β-Si3N4(0001) with 6.0 NH2 and 6.0 NH per nm², after replacing 2.0 NH2 per nm² by F, 1.50 nm² cell by r²SCAN+rVV10 (remark: from a provisional projection) => initial-state average ICOHP of the back bonds to N left unbroken, for surface Si that gains 1 added F neighbours -8.21 eV, back-bond strength as mean ICOHP after modification, intact Si–N bonds of surface Si bonded to 1 added F -8.45 eV